Calculated properties

Al1 Ba1 K1 Mo1 O6 (F$\bar{4}$3m) | DFT-r2SCAN | formation enthalpy: -2.7 eV atom⁻¹
Ag1 P1 Se1 (Pnma) | DFT-r2SCAN | formation enthalpy: -0.1 eV atom⁻¹
Ca2 Cu2 Ga1 (Immm) | DFT-PBEsol | formation enthalpy: -0.3 eV atom⁻¹
Bi1 Ga3 Ge11 Te1 Zr8 (Amm2) | DFT-r2SCAN | formation enthalpy: -0.6 eV atom⁻¹
Ba8 O21 Ti6 (P4/nmm) | r2SCAN+U+rVV10 | formation enthalpy: -3.3 eV atom⁻¹
Co1 Mn1 O4 (C2/c) | r2SCAN+U | formation enthalpy: -1.3 eV atom⁻¹
La3TaN4 (C2/m) | DFT-r2SCAN | formation enthalpy: -1.4 eV atom⁻¹
Ga1 Ge2 Hf2 Zn1 (Immm) | DFT-r2SCAN | formation enthalpy: -0.4 eV atom⁻¹